First-principles data

NaAg3I4 [P-43m] (+0.75% isotropic strain within the (001) plane) was studied in DFT (PBEsol), where its mean atomic volume equals 36 Å3/atom.

Within MACE-MPA-0 (machine-learned potential), RuCo2Si6 [P-3m1] is found to have a K0 of 173 GPa.

Within DFT (PBEsol), 8H-ZnS [P63mc] (+0.5% biaxial strain in the (10-10) plane) is found to have a unit cell dimension c of 24.90 Å, a ρ of 4.181 g/cc, a mean nearest-neighbour distance of 2.322 Å, a d_min(S–first shell) of 2.321 Å, a longest S bond length in the first coordination shell of 2.331 Å and a strain perpendicular to the (10-10) plane of -0.405 %. In the lab, unstrained ZnS (8H, P63mc) shows a = 3.82, c = 24.96 Å. In the lab, unstrained ZnS (wurtzite, P63mc) shows a density of 4088 kg/m³ (298 K).

Within PBE+U, Li2Mn2Si2O7 [Ama2] is found to have a highest spin moment of any atom of 4.640 Bohr magnetons.